Simulation summary

When La4O9Y2 in C2/m, no. 12 (under biaxial strain of +2% in the (001) plane) is calculated with LAK, the CBM effective mass is 1.31 mₑ. When CaO6PbTi2 in P4mm, no. 99 (pressurized to 7.5 GPa) is calculated with DFT (PBE) (remark: doubtful), the CBM effective mass is 0.67 mₑ. When CuGaO4Si in Cc, no. 9 is calculated with r2SCAN+D4, the CBM effective mass is 1.05 mₑ. When CdHgS3Zn in P3m1, no. 156 is calculated with DFT (PBE), the CBM effective mass is 0.07 mₑ. We ran DFT-LDA on Li2O6SbTa in C2/m, no. 12 and found that its CBM effective mass is 0.61 mₑ. We ran DFT (PBEsol) on aluminum orthoniobate in Pbcn, no. 60 (under biaxial strain of -2.4% in the (001) plane) and found that its CBM effective mass is 1.11 mₑ. When GeSi2N4 in Cc (-3% uniaxial strain along [001], other dimensions held) is calculated with PBE+D3(BJ), the CBM effective mass is 0.76 mₑ. We ran DFT (PBE) on InN5Sc2Y2 in R3m, no. 160 and found that its CBM effective mass is 0.36 mₑ. When BaH4Sr in P4/mmm, no. 123 is calculated with AM05, the CBM effective mass is 0.44 mₑ. When Al3InO6 in R-3, no. 148 is calculated with DFT (PBE), the CBM effective mass is 0.35 mₑ. When a two-dimensional crystal of Mo2SSe3 (biaxial in-plane strain ε = +0.8%) is calculated with DFT (PBEsol), the CBM effective mass is 0.52 mₑ. When Al2AsGa2P3 in Pm, no. 6 (ε = +1.6% along [100], all other strain components zero) is calculated with DFT (PBE), the CBM effective mass is 0.26 mₑ.